Computed values

We ran harmonic transition-state theory on r²SCAN+rVV10//rev-vdW-DF2 on the reaction Mo(CH2CHCH2)Cp(CO)2* + O* → Mo(CH2CHCH)Cp(CO)2* + OH* on Mo(110) precovered with 9.1 O per nm² (1.75 nm² cell) (remark: the same calculation in rev-vdW-DF2 missed its lab check on clean surfaces' barriers; the layer rearranges into a higher form than its reference, and a lower one may exist; may be too fast, as any rise to the separated fragments isn't counted) and found that its log10 of the forward rate constant in s⁻¹ (200 °C, per site at unit coverages) is -4.4, its log10 of the forward rate constant in s⁻¹ (300 °C, per site at unit coverages) is -1.4 and its log10 of the forward rate constant in s⁻¹ (400 °C, per site at unit coverages) is 0.7.

We ran harmonic transition-state theory on optB88-vdW//rev-vdW-DF2 on AlHI* dissociating to AlH* + I* on Al/Cu-terminated η2-CuAl(001) (b < c < a) (remark: the same calculation in rev-vdW-DF2 missed its lab check on barriers) and found that its log10 of the forward rate constant in s⁻¹ (200 °C) is 9.7, its log10 of the forward rate constant in s⁻¹ (300 °C) is 10.2, its log10 of the forward rate constant in s⁻¹ (400 °C) is 10.5 and its log10 of the backward rate constant in s⁻¹ (300 °C, per site at unit coverages) is 8.0.

When the reaction Rh(hfac)(CO)2* → Rh(hfac)(CO)* + CO* on Rh(111) precovered with 2.5 CH3 per nm² (1.57 nm² cell, hfac: hexafluoroacetylacetonate) is calculated with harmonic transition-state theory on RPBE//rev-vdW-DF2 (remark: the search may have missed a lower arrangement of the layer; may be too fast, as any rise to the separated fragments isn't counted), the log10 of the forward rate constant in s⁻¹ (200 °C) is 12.5, the log10 of the forward rate constant in s⁻¹ (300 °C) is 12.7, the log10 of the forward rate constant in s⁻¹ (400 °C) is 12.8 and the log10 of the reaction probability per collision from the gas (300 °C, if the layer doesn't block it) is -3.2.

When the reaction Cu(CH3CH(CH2)CH3)* + H* → Cu* + CH3CH(CH3)CH3* on Al/Cu-terminated θ-CuAl2(101) is calculated with harmonic transition-state theory on RPBE//rev-vdW-DF2 (remark: a bond is so stretched that an adsorbate may be little more than its pieces; the barrier may be far too high, as the path may not begin at the reactant's lowest pose; the path may not begin at the reactant's pose), the log10 of the forward rate constant in s⁻¹ (200 °C, per site at unit coverages) is 3.4, the log10 of the forward rate constant in s⁻¹ (300 °C, per site at unit coverages) is 5.2 and the log10 of the forward rate constant in s⁻¹ (400 °C, per site at unit coverages) is 6.4.

We ran harmonic transition-state theory on r²SCAN+rVV10//rev-vdW-DF2 on CHCHCH* dissociation into C₂H₂* and CH* on Co(0001) (remark: the same calculation in rev-vdW-DF2 missed its lab check on barriers; the saddle has no imaginary mode on a rigid slab; DFT didn't follow the whole path) and found that its log10 of the forward rate constant in s⁻¹ (200 °C) is 3.7, its log10 of the forward rate constant in s⁻¹ (300 °C) is 5.4, its log10 of the forward rate constant in s⁻¹ (400 °C) is 6.5 and its log10 of the backward rate constant in s⁻¹ (300 °C, per site at unit coverages) is 4.2.

We ran harmonic transition-state theory on r²SCAN+rVV10//rev-vdW-DF2 on the reaction Ir(C2H4)2(Cp)* + O* → Ir(C2H4)2* + cyclo[CH(O)CHCHCHCH]* on Ir(100) (remark: the same calculation in rev-vdW-DF2 missed its lab check on barriers; the path may rise further; a lower minimum lies just before the saddle; only an estimate, as no saddle converged) and found that its log10 of the forward rate constant in s⁻¹ (200 °C, per site at unit coverages) is 9.0, its log10 of the forward rate constant in s⁻¹ (300 °C, per site at unit coverages) is 9.5 and its log10 of the forward rate constant in s⁻¹ (400 °C, per site at unit coverages) is 9.8.

We ran harmonic transition-state theory on r²SCAN+rVV10//rev-vdW-DF2 on the dissociation of adsorbed Al(CH₃)₂Cl into adsorbed Al(CH₃)₂ and Cl on the I-covered, Al-terminated Al₃Ti(110) surface (6.4 I nm⁻²) (slab area 1.4 × 10⁻¹⁴ cm² per cell) (remark: the same calculation in rev-vdW-DF2 missed its lab check on clean surfaces' barriers; the surface itself rearranges; the layer rearranges into a lower form than its reference; an adsorbed state may be short-lived; the layer has a lower arrangement that the search missed; the saddle has no imaginary mode on a rigid slab; counts from the reactant's rearranged layer; the top may be too high, as its layer is in a higher form than the reactant's; may be too fast, as any rise to the separated fragments isn't counted) and found that its log10 of the forward rate constant in s⁻¹ (200 °C) is 3.9, its log10 of the forward rate constant in s⁻¹ (300 °C) is 5.3 and its log10 of the forward rate constant in s⁻¹ (400 °C) is 6.3.

When the elementary step Al(C2H5)2(Cp)* -> Al(C₂H₅)₂* + (Cp)* on the Al/Ni-terminated NiAl(110) slab is calculated with harmonic transition-state theory on optB88-vdW//rev-vdW-DF2 (remark: the same calculation in rev-vdW-DF2 missed its lab check on barriers; an adsorbate's ring lies on the surface, and has nearly left its metal; no saddle was found on the path), the log10 of the forward rate constant in s⁻¹ (200 °C) is 12.4, the log10 of the forward rate constant in s⁻¹ (300 °C) is 12.6 and the log10 of the forward rate constant in s⁻¹ (400 °C) is 12.8.

We ran harmonic transition-state theory on rev-vdW-DF2 on the reaction CHCCHC* → 2 CHC* on Ni/Si-terminated NiSi(010) (axes b < a < c) (remark: this method missed its lab check on barriers; the surface itself rearranges) and found that its log10 of the forward rate constant in s⁻¹ (200 °C) is 0.2, its log10 of the forward rate constant in s⁻¹ (300 °C) is 2.6, its log10 of the forward rate constant in s⁻¹ (400 °C) is 4.3 and its log10 of the backward rate constant in s⁻¹ (300 °C, per site at unit coverages) is 4.7.

We ran harmonic transition-state theory on rev-vdW-DF2 on the Langmuir–Hinshelwood step RuCl* + H* → Ru* + HCl* on the Al/Ru-terminated (110) face of RuAl (remark: this method missed its lab check on barriers; the path's real top is probably higher; probably too high; only an estimate, as no saddle converged) and found that its log10 of the forward rate constant in s⁻¹ (200 °C, per site at unit coverages) is -11.0, its log10 of the forward rate constant in s⁻¹ (300 °C, per site at unit coverages) is -6.5, its log10 of the forward rate constant in s⁻¹ (400 °C, per site at unit coverages) is -3.3 and its log10 of the backward rate constant in s⁻¹ (300 °C, per site at unit coverages) is 9.8.

When the reaction NiCl2* + B* → NiCl* + BCl* on Ni(111) is calculated with harmonic transition-state theory on RPBE//rev-vdW-DF2 (remark: the saddle is only one stage's, and another may be higher; a lower path, on which other bonds change too, may exist; DFT didn't follow the whole path), the log10 of the forward rate constant in s⁻¹ (200 °C, per site at unit coverages) is 8.1, the log10 of the forward rate constant in s⁻¹ (300 °C, per site at unit coverages) is 8.9, the log10 of the forward rate constant in s⁻¹ (400 °C, per site at unit coverages) is 9.4 and the log10 of the backward rate constant in s⁻¹ (300 °C, per site at unit coverages) is 2.3.

We ran harmonic transition-state theory on optB88-vdW//rev-vdW-DF2 on CH₃CH₂CH_ads → CH₃CH₂C_ads + H_ads on silicon-terminated Mo₅Si₃(110) (remark: the same calculation in rev-vdW-DF2 missed its lab check on barriers) and found that its log10 of the forward rate constant in s⁻¹ (200 °C) is 8.0, its log10 of the forward rate constant in s⁻¹ (300 °C) is 8.9, its log10 of the forward rate constant in s⁻¹ (400 °C) is 9.5 and its log10 of the backward rate constant in s⁻¹ (300 °C, per site at unit coverages) is 4.8.

When cyclo[CH(CH₃)CH₂CH₂CH₂CH₂]* → cyclo[C(CH₃)CH₂CH₂CH₂CH₂]* + H* on the Al-terminated D0_23-ZrAl₃(110) surface is calculated with harmonic transition-state theory on rev-vdW-DF2 (remark: this method missed its lab check on barriers), the log10 of the forward rate constant in s⁻¹ (200 °C) is -1.3, the log10 of the forward rate constant in s⁻¹ (300 °C) is 1.0, the log10 of the forward rate constant in s⁻¹ (400 °C) is 2.7, the log10 of the backward rate constant in s⁻¹ (300 °C, per site at unit coverages) is 3.0 and the log10 of the reaction probability per collision from the gas (300 °C) is -11.0.

We ran harmonic transition-state theory on rev-vdW-DF2 on the reaction Ru(dmpd)2* + H* → Ru(dmpd)* + Hdmpd* on Ru(0001) (Hdmpd: 2,4-dimethyl-1,3-pentadiene, dmpd: 2,4-dimethylpentadienyl) (remark: this method missed its lab check on barriers; the path may rise further; the barrier may be far too high, as the path may not begin at the reactant's lowest pose; only an estimate, as no saddle converged) and found that its log10 of the forward rate constant in s⁻¹ (200 °C, per site at unit coverages) is 6.2, its log10 of the forward rate constant in s⁻¹ (300 °C, per site at unit coverages) is 7.2, its log10 of the forward rate constant in s⁻¹ (400 °C, per site at unit coverages) is 7.9 and its log10 of the backward rate constant in s⁻¹ (300 °C, per site at unit coverages) is -13.9.

When Al–ligand bond scission on Al-terminated Ni₂Al₃(101̄1) (Al(CH₃CH(CH₂)CH₃)(CH₂CHCH₂)* → Al(CH₂CHCH₂)* + CH₃CH(CH₂)CH₃*) is calculated with harmonic transition-state theory on optB88-vdW//rev-vdW-DF2 (remark: the same calculation in rev-vdW-DF2 missed its lab check on barriers), the log10 of the forward rate constant in s⁻¹ (200 °C) is 5.6, the log10 of the forward rate constant in s⁻¹ (300 °C) is 6.8, the log10 of the forward rate constant in s⁻¹ (400 °C) is 7.6 and the log10 of the backward rate constant in s⁻¹ (300 °C, per site at unit coverages) is 4.4.

We ran harmonic transition-state theory on RPBE//rev-vdW-DF2 on the reaction SiCH3* + H* → CH4* + Si* on Mo/Si-terminated tetragonal MoSi2(110) and found that its log10 of the forward rate constant in s⁻¹ (200 °C, per site at unit coverages) is -11.1, its log10 of the forward rate constant in s⁻¹ (300 °C, per site at unit coverages) is -7.0, its log10 of the forward rate constant in s⁻¹ (400 °C, per site at unit coverages) is -4.1 and its log10 of the backward rate constant in s⁻¹ (300 °C, per site at unit coverages) is -5.9.